Simulation summary

Hf3AlC (Pm-3m); r2SCAN meta-GGA; formation energy: -0.5 eV/atom
Ba2AuCd5 (Cmcm); r2SCAN meta-GGA; formation energy: -0.4 eV/atom
GaAlBr4 (Pnna); HSE06 hybrid DFT; formation energy: -1.1 eV/atom
TaNi9Sb2 (P4/mmm); r2SCAN meta-GGA; formation energy: -0.2 eV/atom
Sr(SeH)I (P63mc); r2SCAN+rVV10; formation energy: -1.3 eV/atom
Sc3Rh2Ga9 (Immm); r2SCAN meta-GGA; formation energy: -0.7 eV/atom
Tm2RuZn3 (R-3m); r2SCAN meta-GGA; formation energy: -0.5 eV/atom
La2GeCl2 (P-3m1); r2SCAN meta-GGA; formation energy: -2.0 eV/atom